Sm3Ru2Ge2 (Pbcm) was studied in r2SCAN, where its NN Ru–Ge separation equals 2.53 Å and its NN Sm–Ru separation equals 2.86 Å.
Within r2SCAN, Ti2BiS (No. 160) is found to have a NN Ti–S separation of 2.40 Å and a NN Ti–Bi separation of 2.92 Å.
Within r2SCAN, Ag4ZnAl7 (P-3m1) is found to have a NN Zn–Al separation of 2.69 Å and a NN Ag–Al separation of 2.76 Å.
Within r2SCAN, Sc2NiAs2 (P63/mmc) is found to have a NN Ni–As separation of 2.28 Å and a NN Sc–As separation of 2.74 Å.
Within r2SCAN+rVV10, Rb2HfBr4F2 (No. 12) is found to have a NN Hf–F separation of 1.97 Å, a NN Hf–Br separation of 2.63 Å and a NN Rb–F separation of 2.86 Å.
RhSbS (No. 61) was studied in r2SCAN, where its NN Rh–S separation equals 2.44 Å and its NN Sb–S separation equals 2.51 Å.
Within r2SCAN, Y2Pt4Al3Si (P-4m2) is found to have a NN Pt–Al separation of 2.45 Å, a NN Pt–Si separation of 2.48 Å and a NN Y–Pt separation of 3.15 Å.
Within r2SCAN, La2Ag3Al (No. 8) is found to have a NN Ag–Al separation of 2.68 Å, an Ag–Ag nearest-neighbor distance of 2.82 Å and a NN La–Ag separation of 3.18 Å.